Sc4IrCuAuIn (P2/m) | r²SCAN | mass per unit volume: 8.239 g/cm^3 | average nearest-neighbor distance: 2.782 Å | cell parameter a: 8.213 Å | cell parameter along the b axis: 4.736 Å | cell parameter along the c axis: 8.219 Å | conventional unit-cell parameter β: 109.6 deg
ScIn2N3 (P-3m1), Ti_Sc, 1 in 4 | HSE (remark: doubtful: it includes the strain energy of another functional's geometry) | ΔE_sub: 1.5 eV
MgZr2N (R3m), (11-20) facet, 8.2 Å film | r2SCAN+rVV10 | surface formation energy: 1.9 J m-2
ScHf5N6 (C2/m) | r2SCAN+rVV10 | DOS near EF (about ±0.4 eV): 0.286 states/eV per atom
La3Cu (Pnma), Lu substituting for La (15-fold site), 1 in 24 | optB86b-vdW (remark: doubtful: it includes the strain energy of another functional's geometry) | ΔE_sub: 0.1 eV
Sn2HgBi2 (P4/mbm), (100) surface, 4.3 Å film | HSEsol+SOC (remark: doubtful: it includes the strain energy of another functional's geometry) | surface formation energy: 0.3 J m-2
K2CuSb (Cmcm) | r²SCAN | cell parameter a: 10.53 Å | cell parameter along the b axis: 7.927 Å | cell parameter along the c axis: 6.231 Å
ordered PbS0.25Se0.5Te0.25 (P4/mmm) | r2SCAN+rVV10 | E_form: -0.6 eV per atom
ZnAs2 (P43212), (001) facet, 4.8 Å film | GGA-PBEsol | ionization energy: 4.9 eV
johachidolite CaAlB3O7, Vac_O⁰ (site 2 of 3), 48-atom cell | HSE | theoretical widest band gap in the vicinity of the Fermi level: 4.762 eV | theoretical occupied-unoccupied gap: 4.762 eV
Ru5Co4Ni (P4/m) | BLYP (remark: doubtful: it includes the strain energy of another functional's geometry) | E_form: 0.2 eV per atom
tetradymite-type Sb2SeTe2 (R-3m), Bi_Sb, 1 in 14 | optB88-vdW (remark: doubtful: it includes the strain energy of another functional's geometry) | ΔE_sub: -0.3 eV
BaZn2Al5 (Immm), (100) facet, 10.6 Å film | vdW-DF2 | work function: 3.8 eV
FePt2Ga (I4/mmm), (100) facet, 7.8 Å film | r²SCAN | work function: 4.7 eV
MoAl4 (I4/m), (001) facet, 10.5 Å film | GGA-PBEsol | surface formation energy: 1.9 J m-2
ordered Ag2HgSi0.5Ge0.5S4 (Pm) | MACE-MPA-0 (machine-learned potential) | atomic volume: 24 Å^3/atom
PtB (P-3m1), (10-10) surface, 15.9 Å film | r²SCAN | surface formation energy: 1.6 J m-2
Pd5Ni7 (C2/m), (100) facet, 5.8 Å film | GGA-PBEsol | surface formation energy: 2.0 J m-2
Cu5In (P-62m), (10-10) surface, 15.9 Å film | SG4 | DOS near EF (about ±0.2 eV): 0.339 states/eV per atom
ordered CuAlSe0.5Te1.5 (C2) | PBEsol+D3(BJ) (remark: doubtful: it includes the strain energy of another functional's geometry) | E_form: -0.2 eV per atom
U3Pd2PtIn3 (P-6) | GGA-PBEsol | mass per unit volume: 12.95 g/cm^3 | average nearest-neighbor distance: 2.823 Å | cell parameter a: 7.224 Å | cell parameter along the c axis: 4.161 Å | average distance between Pd and its 9 nearest neighbours: 2.889 Å | average distance between Pt and its 9 nearest neighbours: 2.915 Å
Nb8Au (I4/mmm), (101) facet, 9.5 Å film | r²SCAN | DOS near EF (about ±0.2 eV): 1.064 states/eV per atom
NbFeRh6 (P4/mmm), Fe_Nb⁰, 32-atom cell | PBEsol+DMFT | largest paramagnetic-state d-shell local moment at long times: 2.749 Bohr magnetons | instantaneous d-shell moment (maximum over sites): 2.950 Bohr magnetons
RuPdGaAl (F-43m) | r²SCAN | DOS near EF (about ±0.4 eV): 0.341 states/eV per atom
Ag2GaAl6 (C2/m) | r²SCAN | cell parameter a: 9.324 Å | cell parameter along the b axis: 8.618 Å | cell parameter along the c axis: 4.080 Å
ordered BeCd0.25Zn0.75Te2 (P3m1), Bi_Zn (site 2 of 3), 11.1% Bi | GGA-PBEsol | theoretical widest band gap in the vicinity of the Fermi level: 0.962 eV | theoretical occupied-unoccupied gap: 0.000 eV
AgSn2Bi (P21/m), (010) facet, 13.0 Å film | r²SCAN | work function: 4.3 eV
CoIrCu4In6 (C2/m) | r2SCAN+rVV10 | E_form: 0.1 eV per atom
HfZrSbAs (P-6m2) | PET-OMat-S (machine-learned potential) | bulk modulus: 109 GPa
Co3AgCu3 (R3m), (11-20) facet, 3.8 Å film | GGA-PBEsol | DOS near EF (about ±0.2 eV): 0.773 states/eV per atom | maximum spin magnetic moment on a single atom: 1.917 Bohr magnetons
LaCoGe3 (I4mm), In substituting for Ge (5-fold site), 1 in 15 | r²SCAN | ΔE_sub: 0.7 eV
orthorhombic CuGeO3 (Pmma), freestanding sheet, 1 layer | LDA+U (remark: not the ground state) | ionization energy: 7.1 eV